Simulation summary

crystal	space group	theory	CIE 1976 lightness	a*	CIELAB b* (+ yellow, − blue)	chroma (C*ab)
TiMnSn	P63/mmc	r²SCAN	75	-2	4	5
Zr2CrPd	P4/mmm	r²SCAN	80	-3	8	9